Computed values

We ran HSE06 on a (100)-oriented SrLaAuTe$_{2}$S surface (Cmcm) (terminated by SrLaAuTe$_{2}$S over SrLaAuTe$_{2}$S, from the bulk band edges) and found that its electron affinity is 3.15 eV.
We ran r2SCAN+rVV10 with HSE06 band edges on a F-for-Te substitution in Ba$_{6}$Te$_{3}$SeS$_{2}$ (C2/m) (site 4g at 0 0.34 0, in the growth that favours it most) and found that its formation energy with Fermi level at valence band top (charge +1) is -1.16 eV and its formation energy with Fermi level at valence band top (charge 0) is 1.15 eV.
When Al vacancy in Al2S3 (I41/amd) (site 8e at 0 0.25 0.2) is calculated with r2SCAN with HSE06 band edges (remark: further charges may be stable), the zero phonon line (electron capture at charge -2) is 1.52 eV, the relaxation energy (electron capture at charge -2) is 0.86 eV, the mean phonon energy (electron capture at charge -2) is 39 meV, the lower bound on the Huang Rhys factor (electron capture at charge -2) is 22.0, the classical barrier to nonradiative capture (electron capture at charge -2) is 0.13 eV and the emission peak if radiative (electron capture at charge -2) is 0.66 eV.
We ran r²SCAN on a (1$\bar{1}$0)-oriented EuMo$_{6}$S$_{8}$ surface (P$\bar{1}$) (terminated by a half-occupied layer of S over S) and found that its moment within spheres of topmost atoms (Eu) is 6.67 μB.